Q: What does MACE-MPA-0 (machine-learned potential) give for Cd4Hg2S3Se3 (space group P3m1)?
A: The bulk modulus B is 44 GPa.

Task: estimate the PBEsol result for spinel nickel cobalt sulfide (-1.2% biaxial strain in the (110) plane).
Answer: electronic density of states near the Fermi level (within about 0.4 eV) 0.506 states/eV per atom, strain energy 3.371 meV atom⁻¹ and mean in-plane stress σ_∥ (positive = tensile) -3.155 GPa